Computed values

We ran vdW-DF-cx on Fe substituting for Ge in alpha-quartz GeO2 (space group P3121) (1 in 9) (remark: doubtful: it includes the strain energy of another functional's geometry) and found that its ΔE<sub>sub</sub> is 2.40 eV.
We ran HSEsol on the (001) surface plane of MgHf<sub>5</sub>Ir<sub>6</sub> (space group Immm, orthorhombic) (6.5 Å thin film) (remark: doubtful: it includes the strain energy of another functional's geometry) and found that its surface formation energy is 2.46 J/m².
We ran DFT-LDA on the (100) surface plane of ordered InAs<sub>0.5</sub>Sb<sub>0.5</sub> (space group P4/nmm, tetragonal) (5.7 Å thin film) (remark: doubtful: it includes the strain energy of another functional's geometry) and found that its surface formation energy is 0.44 J/m².
When NbMo3S4Se4 (space group P-6m2) is calculated with r²SCAN+rVV10, the electronic density of states near the Fermi level (within about 0.4 eV) is 0.207 states/eV per atom.